V3Os5Si [R-3, No. 148] by r²SCAN → magnetic moment 0.00 μB per atom
NaPt4As2 [P42/mnm] by r²SCAN → magnetic moment 0.00 μB per atom
RbAlGe2O6 [C2/m, No. 12] by r²SCAN+rVV10 → magnetic moment 0.00 μB per atom
K2FeO4 [Fd-3m, No. 227] by r²SCAN+U → magnetic moment 0.00 μB per atom
CrF2 [Pbca, No. 61] by r²SCAN+U → magnetic moment 1.33 μB per atom
Cd2Fe(CN)6 [P-31m, No. 162] by r²SCAN → magnetic moment 0.00 μB per atom
Re3Pt [P6_3/mmc, No. 194] by r²SCAN → magnetic moment 0.00 μB per atom
LiBi2AuSe4 [C2/c, No. 15] by r²SCAN → magnetic moment 0.00 μB per atom